Relaxed structures from a DFT study of Ru at the coincidence interface of Ir(111) with Ti(0001)

They can include metastable forms and reference structures, such as a clean host or a free molecule. Learned potentials proposed many of the starting structures, and made any amorphous part.

A periodic cell (Ir96RuTi52), relaxed in r2SCAN with the first 29 atoms held:
149
Lattice="10.8748 0 0 -5.4374 9.4178 0 -5.4374 3.1393 22.3239" pbc="T T T"
Ti -0.002 6.284 19.04
Ti -1.006 3.312 19.089
Ti 2.098 4.224 19.104
Ti -5.723 4.814 19.077
Ti -2.835 5.494 19.104
Ti 3.073 6.9 19.089
Ti -4.778 7.693 19.085
Ti -2.073 8.639 19.089
Ti 0.731 9.132 19.104
Ti -7.268 9.715 19.085
Ti -4.272 10.86 19.085
Ti -1.306 11.481 19.077
Ti -9.289 11.973 19.077
Ir 2.733 3.051 21.202
Ir 5.435 3.144 21.175
Ir -2.685 3.217 21.197
Ir 0.084 3.154 21.236
Ir -4.169 5.532 21.202
Ir -1.327 5.504 21.198
Ir 1.336 5.526 21.198
Ir 3.996 5.493 21.197
Ir -2.755 7.774 21.236
Ir -0.015 7.821 21.198
Ir 2.666 7.923 21.236
Ir -1.316 10.141 21.197
Ir 1.43 10.268 21.202
Ir -5.53 7.881 21.323
Ir -4.059 10.115 21.323
Ir -6.73 10.272 21.323
Ir -0.024 1.568 1.171
Ir 2.694 1.584 1.167
Ir 5.454 1.576 1.167
Ir 8.154 1.56 1.171
Ir -1.407 3.925 1.194
Ir 1.312 3.919 1.193
Ir 4.062 3.914 1.17
Ir 6.782 3.952 1.168
Ir -2.717 6.329 1.194
Ir -0.007 6.287 1.23
Ir 2.741 6.256 1.197
Ir 5.446 6.3 1.171
Ir 1.387 8.613 1.194
Ir 4.09 8.632 1.172
Ir -4.083 8.661 1.171
Ir -1.353 8.68 1.196
Ir 1.349 0.803 3.383
Ir 4.073 0.812 3.387
Ir 6.791 0.791 3.391
Ir 9.503 0.789 3.387
Ir -0.026 3.143 3.39
Ir 2.708 3.149 3.386
Ir 8.133 3.144 3.39
Ir 5.428 3.15 3.388
Ir -1.377 5.505 3.404
Ir 1.354 5.495 3.402
Ir 4.083 5.495 3.391
Ir 6.791 5.507 3.393
Ir 2.723 7.845 3.391
Ir -2.724 7.879 3.392
Ir -0.002 7.865 3.401
Ir 5.438 7.858 3.387
Ir -1.37 2.372 5.6
Ir 1.352 2.358 5.596
Ir 4.074 2.366 5.606
Ir 6.792 2.374 5.603
Ir -2.742 4.731 5.61
Ir -0.017 4.713 5.597
Ir 2.707 4.706 5.605
Ir 5.422 4.72 5.61
Ir -4.1 7.083 5.602
Ir -1.377 7.083 5.596
Ir 1.351 7.074 5.597
Ir 4.064 7.066 5.599
Ir -5.448 9.433 5.592
Ir -2.729 9.435 5.601
Ir 0.003 9.443 5.604
Ir 2.721 9.437 5.601
Ir -0.034 1.578 7.832
Ir 2.735 1.58 7.818
Ir 5.446 1.598 7.823
Ir 8.165 1.582 7.846
Ir 1.333 3.899 7.802
Ir 4.063 3.926 7.828
Ir 6.776 3.936 7.828
Ir -1.403 3.964 7.807
Ir -2.76 6.325 7.806
Ir -0.021 6.293 7.779
Ir 2.691 6.263 7.809
Ir 5.415 6.28 7.828
Ir 4.07 8.624 7.808
Ir -4.092 8.662 7.824
Ir -1.341 8.658 7.799
Ir 1.375 8.656 7.792
Ir 1.257 5.43 10.004
Ir -1.412 5.615 10.036
Ir 0.05 7.844 10.004
Ir 2.715 7.81 10.031
Ru -6.763 10.155 10.045
Ir -0.089 3.129 10.076
Ir 2.69 3.092 10.143
Ir -2.723 3.22 10.133
Ir -4.135 5.51 10.101
Ir 3.996 5.457 10.104
Ir -5.434 7.86 10.105
Ir -2.721 7.957 10.075
Ir -1.289 10.19 10.107
Ir 1.401 10.248 10.095
Ir -4.11 10.264 10.07
Ir 5.43 3.161 10.154
Ti -2.064 1.849 12.118
Ti 1.62 8.704 12.144
Ti 1.026 2.954 12.233
Ti -1.122 4.711 12.219
Ti 2.01 5.937 12.17
Ti 5.038 6.248 12.219
Ti -3.184 6.814 12.164
Ti -0.876 7.999 12.23
Ti 3.875 3.719 12.294
Ti -3.998 4.086 12.303
Ti -4.734 9.289 12.28
Ti -2.433 10.409 12.283
Ti 0.251 10.985 12.286
Ir 3.924 8.431 12.373
Ti 0.038 6.304 14.412
Ti -3.667 2.507 14.502
Ti -0.856 3.279 14.519
Ti 2.076 4.182 14.497
Ti -2.842 5.549 14.516
Ti 3.024 6.991 14.494
Ti -2.268 8.496 14.55
Ti -7.071 9.816 14.521
Ti 5.116 4.772 14.551
Ti -4.975 7.65 14.553
Ti 0.621 9.203 14.586
Ti -4.147 10.739 14.626
Ti -1.261 11.439 14.601
Ti 0.85 2.988 16.811
Ti 3.73 3.695 16.843
Ti -4.102 4.288 16.818
Ti -1.192 5.041 16.76
Ti 1.665 5.86 16.762
Ti -6.246 6.55 16.822
Ti -3.317 7.183 16.809
Ti -0.502 7.915 16.767
Ti 2.454 8.655 16.753
Ti -5.416 9.381 16.837
Ti -2.512 10.139 16.838
Ti -7.488 11.524 16.821
Ti 0.396 10.868 16.851

A periodic cell (Ir96RuTi52), relaxed in r2SCAN with the first 29 atoms held:
149
Lattice="10.8748 0 0 -5.4374 9.4178 0 -5.4374 3.1393 22.3239" pbc="T T T"
Ti -0.002 6.284 19.04
Ti -1.006 3.312 19.089
Ti 2.098 4.224 19.104
Ti -5.723 4.814 19.077
Ti -2.835 5.494 19.104
Ti 3.073 6.9 19.089
Ti -4.778 7.693 19.085
Ti -2.073 8.639 19.089
Ti 0.731 9.132 19.104
Ti -7.268 9.715 19.085
Ti -4.272 10.86 19.085
Ti -1.306 11.481 19.077
Ti -9.289 11.973 19.077
Ir 2.733 3.051 21.202
Ir 5.435 3.144 21.175
Ir -2.685 3.217 21.197
Ir 0.084 3.154 21.236
Ir -4.169 5.532 21.202
Ir -1.327 5.504 21.198
Ir 1.336 5.526 21.198
Ir 3.996 5.493 21.197
Ir -2.755 7.774 21.236
Ir -0.015 7.821 21.198
Ir 2.666 7.923 21.236
Ir -1.316 10.141 21.197
Ir 1.43 10.268 21.202
Ir -5.53 7.881 21.323
Ir -4.059 10.115 21.323
Ir -6.73 10.272 21.323
Ir -0.003 1.575 1.17
Ir 2.717 1.591 1.17
Ir 5.474 1.583 1.168
Ir 8.174 1.567 1.173
Ir -1.386 3.93 1.197
Ir 1.333 3.926 1.193
Ir 4.082 3.921 1.169
Ir 6.8 3.955 1.169
Ir -2.695 6.335 1.192
Ir 0.015 6.294 1.229
Ir 2.763 6.265 1.195
Ir 5.469 6.308 1.165
Ir 1.409 8.621 1.196
Ir 4.113 8.639 1.171
Ir -4.059 8.669 1.166
Ir -1.328 8.688 1.196
Ir 1.385 0.812 3.38
Ir 4.108 0.82 3.39
Ir 6.826 0.803 3.394
Ir 9.541 0.801 3.388
Ir 0.009 3.155 3.389
Ir 2.742 3.162 3.389
Ir 5.466 3.162 3.391
Ir 8.168 3.154 3.396
Ir -1.343 5.518 3.401
Ir 1.392 5.51 3.396
Ir 4.122 5.509 3.385
Ir 6.828 5.521 3.391
Ir -2.687 7.887 3.387
Ir 0.033 7.875 3.403
Ir 2.764 7.857 3.394
Ir 5.477 7.869 3.377
Ir -1.324 2.388 5.602
Ir 1.397 2.373 5.594
Ir 4.116 2.371 5.604
Ir 6.833 2.387 5.613
Ir -2.695 4.745 5.611
Ir 0.028 4.738 5.59
Ir 2.761 4.725 5.595
Ir 5.47 4.732 5.606
Ir -4.039 7.09 5.608
Ir -1.324 7.093 5.604
Ir 1.413 7.093 5.597
Ir 4.135 7.091 5.596
Ir -5.389 9.445 5.591
Ir -2.676 9.439 5.599
Ir 0.051 9.449 5.605
Ir 2.776 9.452 5.595
Ir 0.025 1.604 7.81
Ir 2.769 1.581 7.823
Ir 5.491 1.6 7.817
Ir 8.206 1.612 7.823
Ir 1.404 3.936 7.772
Ir 4.116 3.927 7.832
Ir -1.346 3.97 7.802
Ir 6.821 3.956 7.835
Ir -2.673 6.32 7.848
Ir 0.069 6.327 7.775
Ir 2.79 6.293 7.785
Ir 5.486 6.285 7.832
Ir -4.023 8.664 7.82
Ir -1.279 8.675 7.81
Ir 1.46 8.684 7.792
Ir 4.151 8.662 7.827
Ir 1.421 5.515 9.941
Ru 2.692 3.119 9.997
Ir 0.033 3.224 9.982
Ir 0.156 7.892 9.996
Ir 5.45 3.143 10.122
Ir -2.708 3.248 10.098
Ir 4.081 5.484 10.114
Ir -1.289 5.614 10.068
Ir -5.342 7.886 10.095
Ir -2.65 7.93 10.088
Ir 2.849 7.862 10.07
Ir -4.042 10.232 10.114
Ir -1.288 10.208 10.15
Ir 1.453 10.278 10.103
Ir -4.044 5.57 10.209
Ir -6.71 10.276 10.179
Ti 3.586 3.585 12.12
Ti -2.38 1.962 12.247
Ti 0.546 2.309 12.231
Ti 2.212 6.266 12.229
Ti -0.725 7.791 12.17
Ti 2.192 8.872 12.178
Ti 6.366 4.127 12.289
Ti -1.952 4.716 12.267
Ir 0.425 4.775 12.265
Ti 4.819 6.449 12.29
Ti -3.461 7.127 12.308
Ti -5.71 9.155 12.295
Ti -2.68 10.005 12.27
Ti 0.106 10.796 12.275
Ti 1.902 4.052 14.405
Ti -0.117 6.184 14.417
Ti 7.023 2.557 14.523
Ti -0.966 3.273 14.506
Ti 4.764 4.753 14.516
Ti -2.128 8.4 14.549
Ti 0.7 9.068 14.479
Ti -1.432 11.372 14.511
Ti -3.172 5.504 14.574
Ti 2.994 7.104 14.635
Ti -5.025 7.679 14.626
Ti -7.213 9.906 14.563
Ti -4.298 10.503 14.594
Ti -1.279 5.015 16.742
Ti 1.627 5.779 16.709
Ti 0.793 2.958 16.776
Ti 3.656 3.658 16.825
Ti -4.236 4.288 16.828
Ti -6.233 6.494 16.849
Ti -3.306 7.205 16.832
Ti -0.47 7.913 16.779
Ti 2.389 8.695 16.802
Ti -2.602 10.123 16.834
Ti 0.311 10.797 16.821
Ti -7.557 11.546 16.845
Ti -5.523 9.388 16.872

A periodic cell (Ir95RuTi52), relaxed in r2SCAN with the first 29 atoms held:
148
Lattice="10.8748 0 0 -5.4374 9.4178 0 -5.4374 3.1393 22.3239" pbc="T T T"
Ti -0.002 6.284 19.04
Ti -1.006 3.312 19.089
Ti 2.098 4.224 19.104
Ti -5.723 4.814 19.077
Ti -2.835 5.494 19.104
Ti 3.073 6.9 19.089
Ti -4.778 7.693 19.085
Ti -2.073 8.639 19.089
Ti 0.731 9.132 19.104
Ti -7.268 9.715 19.085
Ti -4.272 10.86 19.085
Ti -1.306 11.481 19.077
Ti -9.289 11.973 19.077
Ir 2.733 3.051 21.202
Ir 5.435 3.144 21.175
Ir -2.685 3.217 21.197
Ir 0.084 3.154 21.236
Ir -4.169 5.532 21.202
Ir -1.327 5.504 21.198
Ir 1.336 5.526 21.198
Ir 3.996 5.493 21.197
Ir -2.755 7.774 21.236
Ir -0.015 7.821 21.198
Ir 2.666 7.923 21.236
Ir -1.316 10.141 21.197
Ir 1.43 10.268 21.202
Ir -5.53 7.881 21.323
Ir -4.059 10.115 21.323
Ir -6.73 10.272 21.323
Ir -0.019 1.564 1.172
Ir 2.699 1.581 1.173
Ir 5.457 1.573 1.171
Ir 8.158 1.556 1.173
Ir -1.403 3.921 1.197
Ir 1.317 3.915 1.196
Ir 4.065 3.91 1.172
Ir 6.784 3.948 1.171
Ir -2.712 6.326 1.195
Ir -0.001 6.284 1.231
Ir 2.745 6.251 1.198
Ir 5.45 6.295 1.173
Ir 1.391 8.61 1.195
Ir 4.094 8.628 1.173
Ir -4.08 8.658 1.172
Ir -1.348 8.678 1.198
Ir 1.355 0.797 3.389
Ir 4.079 0.803 3.395
Ir 6.797 0.784 3.397
Ir 9.509 0.782 3.389
Ir -0.019 3.134 3.388
Ir 2.713 3.144 3.397
Ir 5.436 3.143 3.397
Ir 8.142 3.138 3.395
Ir -1.369 5.5 3.403
Ir 1.36 5.49 3.403
Ir 4.087 5.49 3.395
Ir 6.797 5.502 3.396
Ir 2.734 7.841 3.389
Ir -2.718 7.872 3.389
Ir 0.005 7.858 3.403
Ir 5.444 7.853 3.389
Ir 1.354 2.345 5.607
Ir -1.361 2.364 5.605
Ir 4.079 2.35 5.614
Ir 6.801 2.365 5.613
Ir -2.734 4.725 5.608
Ir -0.008 4.715 5.609
Ir 2.713 4.694 5.609
Ir 5.428 4.714 5.613
Ir -4.089 7.076 5.606
Ir -1.356 7.071 5.609
Ir 1.359 7.061 5.609
Ir 4.073 7.064 5.605
Ir -5.439 9.422 5.604
Ir -2.716 9.419 5.605
Ir 0.016 9.428 5.609
Ir 2.73 9.426 5.607
Ir -0.021 1.576 7.829
Ir 2.736 1.566 7.828
Ir 5.454 1.582 7.827
Ir 8.153 1.591 7.828
Ir 1.341 3.895 7.801
Ir 4.075 3.908 7.827
Ir 6.779 3.938 7.827
Ir -1.388 3.965 7.804
Ir 2.698 6.239 7.804
Ir -2.739 6.314 7.8
Ru -0.002 6.281 7.771
Ir 5.421 6.27 7.828
Ir -1.314 8.641 7.803
Ir 1.396 8.636 7.8
Ir 4.086 8.616 7.828
Ir -4.066 8.654 7.828
Ir 1.288 5.437 9.993
Ir -1.378 5.587 9.991
Ir 0.086 7.822 9.991
Ir -0.084 3.137 10.085
Ir 2.682 3.072 10.123
Ir 5.437 3.143 10.146
Ir -2.734 3.236 10.118
Ir 4.004 5.438 10.118
Ir -4.122 5.562 10.123
Ir 2.764 7.782 10.084
Ir -5.427 7.882 10.123
Ir -2.683 7.926 10.084
Ir -6.776 10.18 10.123
Ir -4.113 10.2 10.123
Ir -1.271 10.172 10.117
Ir 1.438 10.209 10.121
Ti -2.093 2.065 12.219
Ti 1.006 2.974 12.235
Ti 3.852 3.73 12.245
Ti -4.13 4.222 12.248
Ti -1.161 4.846 12.237
Ti 1.825 5.993 12.238
Ti 4.7 6.573 12.221
Ti -3.371 7.067 12.235
Ti -0.66 8.001 12.236
Ti 2.373 8.805 12.236
Ti -2.599 10.209 12.218
Ti 0.289 10.888 12.245
Ti -5.431 9.421 12.285
Ti -3.759 2.603 14.497
Ti -0.846 3.315 14.525
Ti 2.088 4.158 14.496
Ti 5.069 4.862 14.498
Ti -2.878 5.54 14.496
Ti 0.003 6.279 14.455
Ti 2.994 7.029 14.527
Ti -2.144 8.5 14.525
Ti 0.798 9.146 14.496
Ti -1.301 11.379 14.497
Ti -4.976 7.741 14.554
Ti -7.12 9.863 14.552
Ti -4.209 10.66 14.552
Ti 0.847 2.973 16.796
Ti 3.76 3.681 16.825
Ti -4.134 4.325 16.825
Ti -1.225 5.044 16.771
Ti 1.684 5.841 16.772
Ti -6.235 6.555 16.826
Ti -3.291 7.204 16.795
Ti -0.462 7.962 16.769
Ti 2.442 8.673 16.796
Ti -2.556 10.164 16.826
Ti 0.371 10.841 16.824
Ti -7.523 11.547 16.827
Ti -5.439 9.422 16.866

A periodic cell (Ir95RuTi52), relaxed in r2SCAN with the first 29 atoms held:
148
Lattice="10.8748 0 0 -5.4374 9.4178 0 -5.4374 3.1393 22.3239" pbc="T T T"
Ti -0.002 6.284 19.04
Ti -1.006 3.312 19.089
Ti 2.098 4.224 19.104
Ti -5.723 4.814 19.077
Ti -2.835 5.494 19.104
Ti 3.073 6.9 19.089
Ti -4.778 7.693 19.085
Ti -2.073 8.639 19.089
Ti 0.731 9.132 19.104
Ti -7.268 9.715 19.085
Ti -4.272 10.86 19.085
Ti -1.306 11.481 19.077
Ti -9.289 11.973 19.077
Ir 2.733 3.051 21.202
Ir 5.435 3.144 21.175
Ir -2.685 3.217 21.197
Ir 0.084 3.154 21.236
Ir -4.169 5.532 21.202
Ir -1.327 5.504 21.198
Ir 1.336 5.526 21.198
Ir 3.996 5.493 21.197
Ir -2.755 7.774 21.236
Ir -0.015 7.821 21.198
Ir 2.666 7.923 21.236
Ir -1.316 10.141 21.197
Ir 1.43 10.268 21.202
Ir -5.53 7.881 21.323
Ir -4.059 10.115 21.323
Ir -6.73 10.272 21.323
Ir -0.02 1.564 1.171
Ir 2.699 1.581 1.173
Ir 5.456 1.573 1.171
Ir 8.158 1.556 1.171
Ir -1.404 3.92 1.196
Ir 1.316 3.915 1.196
Ir 4.064 3.91 1.172
Ir 6.783 3.948 1.171
Ir -2.714 6.326 1.196
Ir -0.002 6.284 1.231
Ir 2.745 6.251 1.198
Ir 5.449 6.295 1.173
Ir 1.39 8.61 1.196
Ir 4.093 8.628 1.173
Ir -4.08 8.658 1.173
Ir -1.349 8.678 1.198
Ir 1.351 0.798 3.384
Ir 4.078 0.803 3.396
Ir 6.796 0.786 3.392
Ir 9.508 0.782 3.388
Ir -0.021 3.136 3.393
Ir 2.712 3.143 3.397
Ir 5.434 3.142 3.399
Ir 8.139 3.137 3.394
Ir -1.372 5.497 3.397
Ir 1.359 5.489 3.403
Ir 4.087 5.49 3.395
Ir 6.796 5.502 3.396
Ir 2.73 7.841 3.394
Ir -2.718 7.872 3.394
Ir 0.004 7.859 3.403
Ir 5.443 7.853 3.389
Ir 1.355 2.342 5.607
Ir 4.078 2.349 5.614
Ir -1.364 2.361 5.606
Ir 6.798 2.363 5.613
Ir -2.736 4.726 5.607
Ir -0.011 4.708 5.599
Ir 2.712 4.693 5.609
Ir 5.427 4.711 5.614
Ir -4.092 7.076 5.607
Ir -1.366 7.083 5.608
Ir 1.364 7.065 5.599
Ir 4.073 7.064 5.606
Ir -5.439 9.422 5.603
Ir -2.713 9.418 5.613
Ir 0.005 9.424 5.621
Ir 2.727 9.428 5.606
Ir -0.021 1.573 7.829
Ir 2.741 1.558 7.829
Ir 5.447 1.574 7.826
Ir 8.149 1.589 7.828
Ir 1.344 3.887 7.804
Ir 4.075 3.905 7.828
Ir 6.777 3.937 7.827
Ir -1.395 3.956 7.804
Ir 2.707 6.239 7.804
Ir -2.745 6.322 7.801
Ir -0.009 6.29 7.77
Ir 5.421 6.271 7.828
Ir 1.389 8.644 7.801
Ir 4.086 8.617 7.829
Ir -4.061 8.656 7.828
Ru -1.319 8.651 7.798
Ir 1.286 5.435 10.003
Ir -1.385 5.588 9.999
Ir 0.08 7.827 9.987
Ir -0.086 3.134 10.085
Ir 2.682 3.071 10.124
Ir 5.436 3.142 10.146
Ir -2.736 3.234 10.12
Ir 4.002 5.437 10.119
Ir -4.125 5.562 10.124
Ir 2.762 7.781 10.085
Ir -5.428 7.882 10.121
Ir -2.681 7.929 10.07
Ir -6.777 10.178 10.125
Ir -4.112 10.198 10.125
Ir -1.274 10.171 10.109
Ir 1.435 10.205 10.123
Ti -2.087 2.065 12.22
Ti 1.01 2.975 12.235
Ti 3.857 3.728 12.247
Ti -4.125 4.223 12.25
Ti -1.156 4.847 12.24
Ti 1.841 5.984 12.242
Ti 4.711 6.57 12.219
Ti -3.361 7.065 12.228
Ti -0.655 8.015 12.233
Ti 2.38 8.805 12.238
Ti -2.598 10.21 12.218
Ti 0.296 10.891 12.246
Ti -5.428 9.419 12.286
Ti -3.753 2.604 14.499
Ti -0.841 3.315 14.527
Ti 2.092 4.155 14.497
Ti 5.071 4.861 14.498
Ti -2.875 5.543 14.496
Ti 0.009 6.283 14.456
Ti 3.003 7.031 14.527
Ti -2.142 8.497 14.521
Ti 0.804 9.147 14.496
Ti -1.296 11.377 14.496
Ti -4.967 7.739 14.55
Ti -7.116 9.863 14.553
Ti -4.205 10.661 14.552
Ti 0.848 2.972 16.797
Ti 3.762 3.68 16.825
Ti -4.132 4.326 16.825
Ti -1.223 5.045 16.771
Ti 1.686 5.842 16.771
Ti -6.232 6.556 16.826
Ti -3.289 7.205 16.797
Ti -0.461 7.962 16.769
Ti 2.443 8.672 16.796
Ti -2.554 10.163 16.825
Ti 0.373 10.841 16.825
Ti -7.52 11.547 16.827
Ti -5.437 9.421 16.865

A periodic cell (Ir95RuTi52), relaxed in r2SCAN with the first 29 atoms held:
148
Lattice="10.8748 0 0 -5.4374 9.4178 0 -5.4374 3.1393 22.3239" pbc="T T T"
Ti -0.002 6.284 19.04
Ti -1.006 3.312 19.089
Ti 2.098 4.224 19.104
Ti -5.723 4.814 19.077
Ti -2.835 5.494 19.104
Ti 3.073 6.9 19.089
Ti -4.778 7.693 19.085
Ti -2.073 8.639 19.089
Ti 0.731 9.132 19.104
Ti -7.268 9.715 19.085
Ti -4.272 10.86 19.085
Ti -1.306 11.481 19.077
Ti -9.289 11.973 19.077
Ir 2.733 3.051 21.202
Ir 5.435 3.144 21.175
Ir -2.685 3.217 21.197
Ir 0.084 3.154 21.236
Ir -4.169 5.532 21.202
Ir -1.327 5.504 21.198
Ir 1.336 5.526 21.198
Ir 3.996 5.493 21.197
Ir -2.755 7.774 21.236
Ir -0.015 7.821 21.198
Ir 2.666 7.923 21.236
Ir -1.316 10.141 21.197
Ir 1.43 10.268 21.202
Ir -5.53 7.881 21.323
Ir -4.059 10.115 21.323
Ir -6.73 10.272 21.323
Ir -0.019 1.564 1.172
Ir 2.699 1.581 1.173
Ir 5.457 1.573 1.171
Ir 8.158 1.556 1.173
Ir -1.402 3.92 1.197
Ir 1.317 3.914 1.197
Ir 4.064 3.91 1.172
Ir 6.784 3.948 1.171
Ir -2.713 6.326 1.195
Ir -0.001 6.284 1.231
Ir 2.745 6.251 1.198
Ir 5.45 6.296 1.172
Ir 1.391 8.61 1.196
Ir 4.094 8.628 1.173
Ir -4.079 8.658 1.171
Ir -1.348 8.678 1.198
Ir 1.355 0.795 3.384
Ir 4.078 0.804 3.395
Ir 6.797 0.785 3.396
Ir 9.511 0.782 3.389
Ir -0.018 3.136 3.394
Ir 2.713 3.144 3.398
Ir 5.435 3.144 3.399
Ir 8.142 3.138 3.395
Ir -1.371 5.5 3.397
Ir 1.362 5.488 3.404
Ir 4.091 5.491 3.39
Ir 6.798 5.502 3.396
Ir 2.733 7.839 3.394
Ir -2.717 7.871 3.393
Ir 0.006 7.858 3.403
Ir 5.445 7.853 3.389
Ir -1.361 2.362 5.605
Ir 1.356 2.352 5.62
Ir 4.079 2.351 5.614
Ir 6.8 2.366 5.613
Ir -2.733 4.724 5.608
Ir 0 4.702 5.609
Ir 2.708 4.69 5.618
Ir 5.426 4.712 5.613
Ir -4.091 7.075 5.607
Ir -1.363 7.073 5.599
Ir 1.367 7.065 5.6
Ir 4.075 7.061 5.606
Ir -5.437 9.423 5.603
Ir -2.718 9.423 5.604
Ir 0.015 9.429 5.609
Ir 2.733 9.427 5.607
Ir -0.016 1.583 7.829
Ir 2.73 1.575 7.827
Ir 5.453 1.584 7.827
Ir 8.153 1.591 7.828
Ru 1.345 3.887 7.798
Ir 4.064 3.907 7.828
Ir 6.777 3.937 7.828
Ir -1.382 3.953 7.803
Ir 2.705 6.231 7.805
Ir -2.747 6.312 7.802
Ir 0.003 6.274 7.769
Ir 5.42 6.268 7.828
Ir 1.4 8.643 7.803
Ir 4.088 8.617 7.829
Ir -4.067 8.656 7.828
Ir -1.32 8.65 7.803
Ir 1.289 5.424 9.994
Ir -1.378 5.583 9.996
Ir 0.088 7.823 9.998
Ir -0.085 3.13 10.079
Ir 2.682 3.071 10.113
Ir 5.437 3.142 10.146
Ir -2.734 3.234 10.12
Ir 4.003 5.436 10.12
Ir -4.123 5.561 10.124
Ir 2.766 7.78 10.083
Ir -5.426 7.883 10.124
Ir -2.684 7.926 10.084
Ir -6.776 10.178 10.123
Ir -4.113 10.2 10.125
Ir -1.272 10.172 10.117
Ir 1.438 10.209 10.122
Ti -2.096 2.063 12.22
Ti 1.011 2.987 12.229
Ti 3.853 3.732 12.244
Ti -4.132 4.223 12.25
Ti -1.172 4.848 12.24
Ti 1.829 5.989 12.235
Ti 4.701 6.575 12.222
Ti -3.371 7.068 12.236
Ti -0.66 8.007 12.238
Ti 2.367 8.805 12.234
Ti -2.602 10.21 12.218
Ti 0.287 10.889 12.246
Ti -5.433 9.424 12.285
Ti -3.758 2.605 14.498
Ti -0.845 3.314 14.523
Ti 2.089 4.159 14.493
Ti 5.068 4.863 14.498
Ti -2.881 5.542 14.498
Ti 0.005 6.28 14.456
Ti 2.993 7.032 14.526
Ti -2.147 8.5 14.526
Ti 0.797 9.148 14.497
Ti -1.302 11.38 14.496
Ti -4.975 7.743 14.553
Ti -7.122 9.862 14.552
Ti -4.211 10.664 14.55
Ti 0.847 2.975 16.796
Ti 3.759 3.681 16.826
Ti -4.134 4.326 16.826
Ti -1.225 5.044 16.771
Ti 1.685 5.842 16.772
Ti -6.236 6.557 16.825
Ti -3.292 7.205 16.796
Ti -0.463 7.962 16.769
Ti 2.441 8.674 16.796
Ti -2.557 10.165 16.825
Ti 0.37 10.842 16.824
Ti -7.522 11.549 16.826
Ti -5.439 9.424 16.866

A periodic cell (Ir95RuTi52), relaxed in r2SCAN with the first 29 atoms held:
148
Lattice="10.8748 0 0 -5.4374 9.4178 0 -5.4374 3.1393 22.3239" pbc="T T T"
Ti -0.002 6.284 19.04
Ti -1.006 3.312 19.089
Ti 2.098 4.224 19.104
Ti -5.723 4.814 19.077
Ti -2.835 5.494 19.104
Ti 3.073 6.9 19.089
Ti -4.778 7.693 19.085
Ti -2.073 8.639 19.089
Ti 0.731 9.132 19.104
Ti -7.268 9.715 19.085
Ti -4.272 10.86 19.085
Ti -1.306 11.481 19.077
Ti -9.289 11.973 19.077
Ir 2.733 3.051 21.202
Ir 5.435 3.144 21.175
Ir -2.685 3.217 21.197
Ir 0.084 3.154 21.236
Ir -4.169 5.532 21.202
Ir -1.327 5.504 21.198
Ir 1.336 5.526 21.198
Ir 3.996 5.493 21.197
Ir -2.755 7.774 21.236
Ir -0.015 7.821 21.198
Ir 2.666 7.923 21.236
Ir -1.316 10.141 21.197
Ir 1.43 10.268 21.202
Ir -5.53 7.881 21.323
Ir -4.059 10.115 21.323
Ir -6.73 10.272 21.323
Ir -0.02 1.564 1.172
Ir 2.699 1.58 1.173
Ir 5.457 1.573 1.172
Ir 8.158 1.556 1.173
Ir -1.404 3.92 1.196
Ir 1.316 3.915 1.195
Ir 4.065 3.91 1.171
Ir 6.783 3.948 1.171
Ir -2.714 6.326 1.196
Ir -0.002 6.284 1.23
Ir 2.745 6.252 1.198
Ir 5.45 6.295 1.173
Ir 1.391 8.611 1.196
Ir 4.094 8.628 1.173
Ir -4.08 8.658 1.173
Ir -1.348 8.678 1.198
Ir 1.355 0.797 3.389
Ir 4.079 0.804 3.396
Ir 6.796 0.786 3.398
Ir 9.508 0.782 3.389
Ir -0.02 3.136 3.392
Ir 2.711 3.145 3.391
Ir 5.435 3.142 3.399
Ir 8.141 3.138 3.39
Ir -1.37 5.499 3.401
Ir 1.36 5.489 3.402
Ir 4.087 5.488 3.396
Ir 6.796 5.5 3.396
Ir 2.731 7.84 3.394
Ir -2.717 7.872 3.394
Ir 0.005 7.857 3.398
Ir 5.444 7.853 3.389
Ir 1.357 2.344 5.606
Ir 4.086 2.346 5.625
Ir -1.364 2.362 5.604
Ir 6.792 2.361 5.625
Ir -2.737 4.722 5.607
Ir -0.009 4.706 5.6
Ir 2.715 4.692 5.608
Ir 5.427 4.71 5.614
Ir -4.091 7.074 5.607
Ir -1.363 7.077 5.598
Ir 1.365 7.067 5.599
Ir 4.074 7.063 5.606
Ir -5.439 9.422 5.604
Ir -2.716 9.421 5.606
Ir 0.016 9.436 5.618
Ir 2.73 9.428 5.608
Ir -0.022 1.574 7.829
Ir 2.745 1.566 7.827
Ru 5.453 1.583 7.821
Ir 8.143 1.59 7.828
Ir 1.347 3.886 7.802
Ir 4.081 3.898 7.828
Ir 6.772 3.927 7.828
Ir -1.396 3.953 7.805
Ir 2.709 6.239 7.805
Ir -2.749 6.312 7.802
Ir -0.003 6.282 7.77
Ir 5.421 6.268 7.829
Ir 4.086 8.617 7.829
Ir -4.067 8.656 7.829
Ir -1.316 8.658 7.804
Ir 1.395 8.654 7.802
Ir 1.29 5.433 10
Ir -1.383 5.586 9.999
Ir 0.088 7.826 9.998
Ir -0.086 3.133 10.086
Ir 2.685 3.069 10.124
Ir 5.438 3.143 10.134
Ir -2.737 3.232 10.121
Ir 4.004 5.437 10.119
Ir -4.124 5.561 10.123
Ir 2.766 7.783 10.085
Ir -5.426 7.883 10.123
Ir -2.684 7.929 10.083
Ir -6.778 10.178 10.125
Ir -4.114 10.2 10.124
Ir -1.271 10.175 10.103
Ir 1.436 10.207 10.109
Ti -2.087 2.065 12.22
Ti 1.007 2.978 12.236
Ti 3.851 3.733 12.246
Ti -4.127 4.223 12.249
Ti -1.163 4.848 12.241
Ti 1.827 5.994 12.241
Ti 4.701 6.574 12.22
Ti -3.368 7.065 12.234
Ti -0.659 8.009 12.238
Ti 2.375 8.807 12.238
Ti -2.597 10.217 12.213
Ti 0.289 10.893 12.235
Ti -5.426 9.42 12.286
Ti -3.757 2.603 14.495
Ti -0.844 3.316 14.527
Ti 2.089 4.159 14.496
Ti 5.069 4.863 14.498
Ti -2.878 5.542 14.498
Ti 0.003 6.283 14.459
Ti 2.996 7.032 14.528
Ti -2.148 8.503 14.523
Ti 0.799 9.151 14.494
Ti -1.298 11.378 14.492
Ti -4.975 7.74 14.553
Ti -7.117 9.864 14.553
Ti -4.207 10.663 14.551
Ti 0.847 2.974 16.797
Ti 3.761 3.681 16.825
Ti -4.134 4.325 16.825
Ti -1.225 5.045 16.772
Ti 1.685 5.842 16.772
Ti -6.235 6.556 16.826
Ti -3.291 7.205 16.796
Ti -0.463 7.965 16.769
Ti 2.441 8.674 16.796
Ti -2.555 10.165 16.825
Ti 0.371 10.842 16.824
Ti -7.523 11.548 16.826
Ti -5.438 9.423 16.866
